At the DFT (LDA) level, L21 Au2HfIn shows a shear modulus of 29 GPa and a Young's modulus of 81 GPa.
According to r2SCAN+rVV10, rock-salt zirconium(III) nitride in Fm-3m has a shear modulus of 161 GPa and a Young's modulus of 403 GPa. Measurements on ZrN (Fm-3m) find a shear modulus of 160 GPa and a Young's modulus of 510 GPa (fcc).
At the r2SCAN+rVV10 level, CaSb2O6 (calcium metaantimonate) in P4_2/mnm shows a shear modulus of 80 GPa and a Young's modulus of 208 GPa.
At the DFT-r2SCAN level, SrLaMgTaO6 in P2_1 shows a shear modulus of 84 GPa and a Young's modulus of 212 GPa.
According to r2SCAN+rVV10, V3SiC in Cmcm has a shear modulus of 128 GPa and a Young's modulus of 324 GPa.
At the r2SCAN+rVV10 level, Pt3Ge4IrSe4 in P1 shows a shear modulus of 61 GPa and a Young's modulus of 160 GPa.
At the r2SCAN+U level, Bi3V16O32 in P1 shows a shear modulus of 64 GPa and a Young's modulus of 169 GPa.
According to DFT-r2SCAN, Sc5Sb4S in I4/mmm has a shear modulus of 44 GPa and a Young's modulus of 110 GPa.
According to DFT-r2SCAN, Hf5VSb2 in I4/mcm has a shear modulus of 59 GPa and a Young's modulus of 151 GPa.
At the DFT-r2SCAN level, Ti5ZnGa3 in P63/mcm shows a shear modulus of 79 GPa and a Young's modulus of 195 GPa.
According to r2SCAN+rVV10, CdAs4 in P41212 has a shear modulus of 23 GPa and a Young's modulus of 61 GPa.
At the DFT-r2SCAN level, Sc5Ni4Ge6 in Immm shows a shear modulus of 69 GPa and a Young's modulus of 175 GPa.